{"formula": "[Sr(C4H4O6)(OH)(H2O)5]⁻(aq)", "case": "dodecahedral, singlet, ligand bound by 2 carboxyl O, protonated at alcohol O ×2; ligand, in any protonation state: L-tartrate", "xc": "B3LYP-D4/C-PCM with 12 explicit outer waters", "mean bond length from Sr to the ligand's carboxyl O [Å]": 2.630, "mean bond length from Sr to hydroxide [Å]": 2.558, "mean bond length from Sr to water [Å]": 2.703, "number of hydrogen bonds donated to the outer waters": 8, "number of hydrogen bonds accepted from the outer waters": 11}